A Zn atom (bonded to 3 O; to 5 O without the defect; 2.27 Å from the defect) at an O vacancy holding one H (charge +1; as H on metal; the missing O was bonded to 1 In and 2 Zn; nearest metals Zn at 1.8 Å, In at 2.2 Å, Zn at 2.3 Å, In at 2.8 Å and Ga at 3.1 Å) in amorphous InGaZnO4 (cooled at 270 K/ps) was studied in r2SCAN (remark: not checked against measurements; a learned potential made the glass; includes a lasting rearrangement of the glass; without the cell's charged background, about 0.2 eV higher per unit of positive charge; with the core hole its sign may differ), where its Zn 1s binding energy shift in the initial-state approximation, relative to the Zn mean in the pristine film equals 0.75 eV and its Zn 1s binding energy shift without final-state effects, relative to the same atom in the absence of the defect equals 1.10 eV.